[r2SCAN+U] tetragonal BaCuO2 [P4/mmm, #123]: energy above hull = 65 meV/atom, density = 6.38 g/cm³
[r²SCAN] monoclinic Ca4Ir8As7 [P21/m, #11]: electrons per atom (filled shells, Ir 5d) = 8.0, band centre from the Fermi level (filled shells, Ir 5d) = -3.18 eV, electrons per atom (filled shells, As 4s) = 1.6, band centre from the Fermi level (filled shells, As 4s) = -12.41 eV, electrons per atom (filled shells, As 4p) = 3.7, band centre from the Fermi level (filled shells, As 4p) = -4.85 eV
[r2SCAN+U] Na2UF6 [P-3]: bulk modulus = 63 GPa
[HSE06] orthorhombic F [Cmce, #64]: theoretical band gap = 6.19 eV
[r²SCAN] SrAu4ZnIn [I-4m2]: states at Fermi level with spin-orbit coupling = 0.36 per eV per atom
[r²SCAN] IrAl5 [I4/mcm]: colour CIELAB (L*) = 78, colour CIELAB (a*) = 0.00, colour CIELAB (b*) = 1, colour CIELAB (C*) = 1
[r2SCAN+rVV10] K2NiTiS4 [C2/c]: energy above hull = 50 meV/atom, cohesive energy = 4.27 eV/atom, density = 2.56 g/cm³
[r²SCAN] orthorhombic ZrCuGe [Pnma, #62]: unscreened plasma energy of free electrons = 3.14 eV, least unscreened plasma energy over polarisations = 2.69 eV, lowest plasmon = 17.35 eV, sunlight absorbed by an opaque piece = 49 %, daylight through a 10 nm film = 24 %, width of hyperbolic range = 0.00 eV